Simulation summary

With PBEsol, we obtain for tetragonal Pd2Pt4Mg2B (101) (I4/mmm, No. 139) (film 4.6 angstroms in thickness) a surface energy of 1.8 J/m².

With HSE06, we obtain for the (010) surface of Zr2TiC2 (C2/m) (9.3 Å film) (remark: doubtful: it includes the strain energy of another functional's geometry) a surface energy of 1.7 J/m².

With HSE06, we obtain for orthorhombic Al4AuPdY2 (010) (Amm2, No. 38) (film 8.7 angstroms in thickness) (remark: doubtful: it includes the strain energy of another functional's geometry) a surface energy of 1.5 J/m².

Calculations on trigonal Al2Ga3InN6 (10-10) (P31m, No. 157) (film 14.5 angstroms in thickness) with N12-SX (remark: doubtful: it includes the strain energy of another functional's geometry) yield a surface energy of 2.1 J/m².

Calculations on hexagonal ScS (11-20) (P63/mmc, No. 194) (film 3.6 angstroms in thickness) with PET-MAD-S 1.6 (machine-learned potential) yield a surface energy of 1.1 J/m².

Calculations on Cu3Au-type Pd3Pu (111) (film 4.7 angstroms in thickness) with MS0 (remark: doubtful: it includes the strain energy of another functional's geometry) yield a surface energy of 1.4 J/m².

With r2SCAN, we obtain for tetragonal La2SrS2F4 (100) (I4/mmm, No. 139) (film 6.0 angstroms in thickness) a surface energy of 1.0 J/m².

Calculations on monoclinic Si3CSn2 (010) (Cm, No. 8) (film 5.8 angstroms in thickness) with r2SCAN yield a surface energy of 1.1 J/m².

With PBEsol, we obtain for orthorhombic AlTaB (100) (Cmcm, No. 63) (film 4.9 angstroms in thickness) a surface energy of 3.0 J/m².

With HSE12s, we obtain for the (110) surface of HfGeO4 (I41/amd) (11.8 Å film) (remark: doubtful: it includes the strain energy of another functional's geometry) a surface energy of 1.3 J/m².

Calculations on orthorhombic Ni2CoMo (001) (Cmcm, No. 63) (film 4.1 angstroms in thickness) with r2SCAN yield a surface energy of 2.4 J/m².

Calculations on the (11-20) surface of LuTeH (P-6m2) (7.7 Å film) with r2SCAN yield a surface energy of 0.7 J/m².